crystal & case & theory & remark & +1/0 CTL referenced to the VBM of amorphous ZrO$_2$ [eV] & 0/-2 CTL referenced to the VBM of amorphous ZrO$_2$ [eV] \\
\hline
near-interfacial O_i defect in an a-ZrO$_2$/a-SiO$_2$ stack & on the amorphous ZrO$_2$ side of interface 1 at 0.4 Å, 1 O + 1 Zr neighbours in the +2 state and 1 Si + 1 Zr in the -2 state & r2SCAN & one site in one model; the glass itself may hold the carrier; includes a wider rearrangement of the stack; not converged with the cell's size; the same calculation in HSE06 missed its lab check & 0.61 & 0.58 \\